Q: What does LDA give for Mo2S2SeTe in P3m1 (-0.5% biaxial strain in the (0001) plane)?
A: The calculated energy band gap is 0.19 eV.

Task: estimate the PBEsol result for InGa3Al2N6 in Cm (-1% uniaxial strain along [010]).
Answer: cell length a 11.85 Å, unit-cell edge length b 3.177 Å, c 7.674 Å, calculated density 5.498 g/cm³, average nearest-neighbour interatomic distance 1.929 Å and smallest first-neighbour distance of aluminum 1.891 Å

Task: estimate the r2SCAN result for a 2D sheet of PdTa₂S₆ (biaxial strain ε∥ = +0.8%).
Answer: WF 5.56 eV

Task: estimate the rev-vdW-DF2 result for InB5As6 in Amm2 (at 6 GPa).
Answer: cell length a 6.405 Å, unit-cell edge length b 3.438 Å, c 18.70 Å, calculated density 4.988 g/cm³, average nearest-neighbour interatomic distance 1.983 Å and smallest first-neighbour distance of arsenic 1.850 Å

Task: estimate the PBEsol result for a 2D sheet of tungsten(IV) telluride.
Answer: in-plane ⟨Y2D⟩ 90.94 N/m

Task: estimate the PBEsol result for monoclinic ordered Sc₀.₇₅Al₀.₂₅N in Pm, monoclinic.
Answer: calculated energy band gap 0.83 eV

Q: What does PBE give for LaScP in I4/mmm (remark: doubtful: the average over energy may be far from the value at the Fermi level itself, and can even change the other way)?
A: The density of states N(E) averaged over approximately EF ± 0.2 eV is 1.335 states/eV per atom.

Task: estimate the PBE result for MgLaLuO4 in I4mm (remark: doubtful: it includes the strain energy of another functional's geometry).
Answer: formation energy per atom -2.95 eV per atom

Task: estimate the PET-OMat-S (machine-learned potential) result for Pb3ZnS4 in R-3m (at 6 GPa).
Answer: cell volume per atom 22.1 Å^3/atom

Q: What does PET-OMat-S (machine-learned potential) give for tetragonal Mn₂Zn₂AsSb in P4mm, tetragonal (remark: without LO-TO splitting)?
A: The highest-frequency Γ mode without LO–TO splitting is 212 cm^-1.

Q: What does PBE+D3(BJ) give for monoclinic HfSSe in P2₁/m, monoclinic?
A: The smallest first-neighbour distance of hafnium is 2.530 Å and the longest center-to-vertex distance in the Hf coordination polyhedron is 2.674 Å.

Q: What does LDA give for rhombohedral FeMnBi₂O₆ in R3, rhombohedral (+1.5% isotropic strain within the (0001) plane)?
A: The density of states N(E) averaged over approximately EF ± 0.2 eV is 0.413 states/eV per atom, the spin polarization near the Fermi level is -97.76 % and the largest local spin magnetic moment μ_spin is 3.494 Bohr magnetons.

Q: What does LDA give for half-Heusler NiScSb in F4̄3m, cubic?
A: The arithmetic mean of the Voigt and Reuss shear moduli is 76.63 GPa, the VRH-averaged elastic modulus E is 190.6 GPa, the c11 is 232.7 GPa, the c12 is 69.71 GPa and the c44 is 73.56 GPa.

Task: estimate the PBE result for cubic ZnNiPdCu in F4̄3m, cubic (remark: doubtful).
Answer: density of states N(E) averaged over approximately EF ± 0.2 eV 0.242 states/eV per atom

Task: estimate the MACE-MPA-0 (machine-learned potential) result for cubic In₃Te₄ in Fd3̄m, cubic.
Answer: formation energy per atom -0.30 eV per atom

Q: What does PBEsol give for ZrTiNiSi3 in Amm2?
A: The formation energy per atom is -0.61 eV per atom.